Within r2SCAN, GaAsO4 (space group C2221) (at 600 K) is found to have a phonon frequency below which 50% of the heat is carried for a grain size of 100 nm of 60 cm^-1 and a phonon frequency below which 90% of the heat is carried for a grain size of 100 nm of 139 cm^-1.

Cu7LaO12 (space group #204) (at 600 K) was studied in r2SCAN, where its phonon frequency below which 50% of the heat is carried for a grain size of 100 nm equals 98 cm^-1 and its phonon frequency below which 90% of the heat is carried for a grain size of 100 nm equals 247 cm^-1.

Fe(SO4)F (space group C2/c) (at 300 K) was studied in r2SCAN+U, where its phonon frequency below which 90% of the heat is carried for a grain size of 100 nm equals 287 cm^-1.

Within r2SCAN, CuO4Se (space group #2) (at 300 K) is found to have a phonon frequency below which 50% of the heat is carried for a grain size of 100 nm of 72 cm^-1 and a phonon frequency below which 90% of the heat is carried for a grain size of 100 nm of 219 cm^-1.

Within r2SCAN+U, quadruple perovskite Cu3Fe4GdO12 (at 300 K) is found to have a phonon frequency below which 50% of the heat is carried for a grain size of 100 nm of 116 cm^-1 and a phonon frequency below which 90% of the heat is carried for a grain size of 100 nm of 300 cm^-1.

Within r2SCAN, Sm(OH)2Cl (space group Pnma) (at 300 K) is found to have a phonon frequency below which 90% of the heat is carried for a grain size of 100 nm of 302 cm^-1.

RbVO3 (space group Pbcm) (at 300 K) was studied in r2SCAN, where its phonon frequency below which 50% of the heat is carried for a grain size of 100 nm equals 211 cm^-1.

Within r2SCAN, CoZr6Cl15 (space group Im-3m) (at 300 K) is found to have a phonon frequency below which 50% of the heat is carried for a grain size of 100 nm of 37 cm^-1 and a phonon frequency below which 90% of the heat is carried for a grain size of 100 nm of 167 cm^-1.

Within r2SCAN, NASICON-type KO12P3Zr2 (at 300 K) is found to have a phonon frequency below which 90% of the heat is carried for a grain size of 100 nm of 315 cm^-1.

Within r2SCAN, Ba2BiO6Sc (space group #225) (at 300 K) is found to have a phonon frequency below which 50% of the heat is carried for a grain size of 100 nm of 111 cm^-1 and a phonon frequency below which 90% of the heat is carried for a grain size of 100 nm of 286 cm^-1.

quadruple perovskite Cr4LaMn3O12 (at 600 K) was studied in r2SCAN+U, where its phonon frequency below which 50% of the heat is carried for a grain size of 100 nm equals 95 cm^-1 and its phonon frequency below which 90% of the heat is carried for a grain size of 100 nm equals 293 cm^-1.

Within r2SCAN, K3MoO7P (space group #12) (at 300 K) is found to have a phonon frequency below which 90% of the heat is carried for a grain size of 100 nm of 411 cm^-1.

Ca2ThSi8O20 (space group I422) (at 300 K) was studied in r2SCAN, where its phonon frequency below which 50% of the heat is carried for a grain size of 100 nm equals 123 cm^-1.

Within r2SCAN+U, CoMgO12P4 (space group #15) (at 300 K) is found to have a phonon frequency below which 90% of the heat is carried for a grain size of 100 nm of 258 cm^-1.

B3Ga2Li2O9Rb (space group #13) (at 300 K) was studied in r2SCAN, where its phonon frequency below which 50% of the heat is carried for a grain size of 100 nm equals 79 cm^-1 and its phonon frequency below which 90% of the heat is carried for a grain size of 100 nm equals 218 cm^-1.

anhydrite III (CaO4S) (space group #181) (at 300 K) was studied in r2SCAN, where its phonon frequency below which 50% of the heat is carried for a grain size of 100 nm equals 72 cm^-1.

BIN2Sr2 (space group #11) (at 600 K) was studied in r2SCAN, where its phonon frequency below which 90% of the heat is carried for a grain size of 100 nm equals 135 cm^-1.

Within r2SCAN+rVV10, ClH2O2Yb (space group #62) (at 300 K) is found to have a phonon frequency below which 90% of the heat is carried for a grain size of 100 nm of 309 cm^-1.

Within r2SCAN, CsCaP3O9 (space group Pnma) (at 300 K) is found to have a phonon frequency below which 90% of the heat is carried for a grain size of 100 nm of 454 cm^-1.

Within r2SCAN, AlGaO8P2 (space group #5) (at 300 K) is found to have a phonon frequency below which 50% of the heat is carried for a grain size of 100 nm of 72 cm^-1 and a phonon frequency below which 90% of the heat is carried for a grain size of 100 nm of 169 cm^-1.

euclase (AlBeHO5Si) (at 300 K) was studied in r2SCAN, where its phonon frequency below which 90% of the heat is carried for a grain size of 100 nm equals 339 cm^-1.

C6Cs2FeN6Ni (space group #225) (at 300 K) was studied in r2SCAN, where its phonon frequency below which 90% of the heat is carried for a grain size of 100 nm equals 236 cm^-1.

Within r2SCAN, O-form O5P2 (at 600 K) is found to have a phonon frequency below which 50% of the heat is carried for a grain size of 100 nm of 170 cm^-1 and a phonon frequency below which 90% of the heat is carried for a grain size of 100 nm of 537 cm^-1.

Within r2SCAN+U, CaCoO10Si4 (space group #68) (at 300 K) is found to have a phonon frequency below which 50% of the heat is carried for a grain size of 100 nm of 125 cm^-1 and a phonon frequency below which 90% of the heat is carried for a grain size of 100 nm of 525 cm^-1.